We ran PBEsol on BaSrZrSnO6 (space group F-43m, No. 216) (remark: doubtful: the cell and its end members may not have kept one structure) and found that its mixing enthalpy with respect to Fm-3m Ba2ZrSnO6 and Fm-3m Sr2ZrSnO6 is 3.592 meV per atom.